BaCu [R3̄m, #166]; rev-vdW-DF2; barrier to sliding: 1.12 meV/Å²; barrier to sliding, at the harder gap if there are two: 1.12 meV/Å²
ordered GeTe₀.₅Se₀.₅ [Pm, #6], (001)-oriented surface; r2SCAN+rVV10; surface energy: 0.33 J/m2
La3TeS2 [P-3m1], (10-12) surface; PBEsol; work function: 2.56 eV
Fe₆Al₂B [P6̄2m, #189]; r²SCAN; largest atomic moment: 2.62 μB; magnetisation: 1.63 T; size of the spin polarisation at Fermi level: 67 %; lead of parallel spins over the best other order: 44 meV per magnetic atom
Zn17W18MoN36 [P-3m1], (10-11) surface; r²SCAN; surface energy: 1.98 J/m2
Li₂AgF₄ [P2₁/c, #14]; r²SCAN; density: 4.38 g/cm³; energy above competing phases: 49 meV/atom; cohesive energy: 3.68 eV/atom
NaPt₄S₈ [R3̄m, #166], neutral V(Pt), in the platinum-rich limit; r²SCAN; formation energy: 0.88 eV
V₃AlC₂ [P6₃/mmc, #194], (101̄2)-oriented surface; r²SCAN; work function: 3.77 eV
Ni₂Mn₃O₈ [C2/m, #12], (100)-oriented surface; r2SCAN+U+rVV10; surface energy: 0.93 J/m2
Ca2SnO4 [Pbam]; a calculation of effective masses (r2SCAN on HSE06's structure, without spin-orbit coupling); density-of-states mass of the electrons: 0.40 mₑ; density-of-states mass of the holes: 6.74 mₑ; mean hole mass: 3.07 mₑ; electrons' least distance to the next band, among the states near their edge: 1.30 eV; electron mass in the lightest direction: 0.33 mₑ; electron mass in the heaviest direction: 0.47 mₑ
Ti₃B₂ [P4/mbm, #127], (310)-oriented surface; r²SCAN; work function: 3.91 eV
Zn₂GeSiAs₄ [I4̄, #82]; r²SCAN; magnetic moment: 0.00 μB/atom
TiCo6Ge6 [P6/mmm]; r²SCAN; calculated band gap: 0.00 eV
MgAlON [R3m]; HSE06; calculated least direct gap: 4.52 eV
CdGa4As4Se [R3m]; r²SCAN; shear modulus: 38 GPa; Young's modulus: 96 GPa
B2 GdZn; r²SCAN; largest atomic moment: 7.30 μB; magnetisation: 1.96 T; size of the spin polarisation at Fermi level: 13 %; lead of parallel spins over the best other order: 36 meV per magnetic atom [measured: saturation moment per atom = 3.35 μB (CsCl type)]
BaThPd2P2 [P63/mmc]; r²SCAN; formation energy: -1.30 eV/atom
chalcopyrite AgGaS₂ [I4̄2d, #122]; r²SCAN; bulk modulus: 68 GPa [measured: bulk modulus = 66.8 GPa]
La₂H₄Se [R3̄m, #166]; r²SCAN; density: 5.55 g/cm³; energy above competing phases: -19 meV/atom; cohesive energy: 3.98 eV/atom
AgIn [Pm3̄m, #221]; r²SCAN; density: 8.91 g/cm³; energy above competing phases: 109 meV/atom; cohesive energy: 2.58 eV/atom; states at Fermi level: 0.36 per eV per atom
Zr4TiSiSb2 [I4/mcm], (100) surface; r²SCAN; work function: 3.99 eV
Al₂MoO₆ [P4₂/mnm, #136]; r2SCAN for the defects, against the other code's G0W0 band edges; p-type doping limit above G0W0's valence-band top: 1.47 eV; n-type doping limit below G0W0's conduction-band bottom: -0.47 eV
ZrAgZn [P63/mmc], (10-10) surface; r²SCAN; work function: 4.82 eV
weberite-type Tb₃NbO₇; r²SCAN; density: 7.65 g/cm³; energy above competing phases: 3 meV/atom